Simulation summary

formula, symmetry, case, theory, remark, result, measured
CaMn2PAs, "P3m1, #156", -, MACE-MPA-0 (machine-learned potential), -, volume per atom 18 Å³ per atom, -
HfPtSe3Te, "Pm, #6", -, rev-vdW-DF2, -, volume per atom 24 Å³ per atom, -
tetragonal rutile SnO2, -, "(100)-oriented surface, slab thickness = 12.1 Å", HSE06@PBE, -, calculated band-gap energy 2.8 eV, bulk SnO2 (P42/mnm): band gap = 3.6 eV (0 K)
Ga3AsSb2, "P3m1, #156", -, SCAN, doubtful, density of electronic states g(E) within roughly 0.4 eV on either side of the Fermi level 0.049 states/eV per atom, -
ordered CdS0.5Se0.5, "P3m1, #156", -, HSE06@PBE, -, calculated band-gap energy 1.6 eV, -
WReS3Te, P21/m, "sheet, 2 layers", r2SCAN meta-GGA, -, E_vac − EF 3.9 eV, -
ordered Ga1.5Al0.5O3, "Cm, #8", "neutral missing aluminum atom, supercell of 40 atoms", DFT (PBE), -, mean radial displacement of the defect's first coordination shell (positive outward) 0.254 Å; maximum host-atom displacement 0.460 Å, -
Hf3Zr3SiC2N3, Cm, "(010) surface, 5.0 Å film", DFT (PBEsol), -, average nearest-neighbour interatomic distance 2.145 Å; film thickness measured between the outermost atomic centers 3.375 Å; minimum nearest-neighbour distance 2.053 Å, -
Zr4Al2CN, "P-3m1, #164", -, DFT (PBEsol), -, lattice parameter a 3.263 Å; length of lattice vector c 14.36 Å, -
ScSb3Se2Te4, -, sheet, HSE06 hybrid DFT, doubtful, E_vac − E_VBM 5.2 eV, -
Ta8NbWC10, "P2/m, #10", -, PET-OMat-S (machine-learned potential), -, shear sound speed (polycrystalline) 3.553 km s⁻¹; Debye temperature from elastic constants 526.9 K, -
KO4Br, "I4_1/a, #88", "(001)-oriented surface, slab thickness = 13.0 Å", DFT (PBEsol), -, average nearest-neighbour interatomic distance 1.847 Å; film thickness measured between the outermost atomic centers 11.72 Å, -